We ran DFT-HSE06 on a Si dangling bond (backed by three Si) with added H near the interface of SiO2 on Si(001) (model 3) (Si side of interface 2, d = 0.9 Å) (remark: one site in one model) and found that its net spin moment (charge state 0) is 0.00 μB.
When an N vacancy near the interface of SiO₂ deposited on the polar faces of GaN (5.9 Å inside GaN from its N-polar (0001̄) interface with SiO₂ (interface 2), bonded to 4 Ga) is calculated with DFT-HSE06 (remark: one site in one model), the net spin moment (charge state +2) is 1 μB, the shortest distance across the vacancy, Ga-Ga (charge state +2) is 3.47 Å and the largest Hirshfeld spin of one atom, on Ga (charge state +2) is 0.15 μB.
When defect complex of an oxygen vacancy and an added sulfur atom near the a-Al₂O₃/a-InGaZnO₄ heterointerface (0.6 Å into the a-Al₂O₃ from interface 1) is calculated with DFT-HSE06 (remark: one site in one model), the net spin moment (charge state +2) is 0.00 μB, the length of the S atom's shortest bond, to O (charge state +2) is 1.727 Å and the intrinsic atomic orbital (IAO) charge of the S atom (charge state +2) is 0.14 e.
When a threefold-coordinated C atom with one dangling bond and three Si neighbours, near the interface between SiO₂ and the polar (0001) and (000-1) faces of 4H-SiC (model no. 2) (in the 4H-SiC, 0.9 Å away from interface 2 with SiO₂, C face (0001̄)) is calculated with DFT-HSE06 (remark: one site in one model), the net spin moment (charge state +1) is 0.00 μB, the length of the C atom's shortest bond, to Si (charge state +1) is 1.858 Å and the intrinsic atomic orbital (IAO) charge of the C atom (charge state +1) is -0.57 e.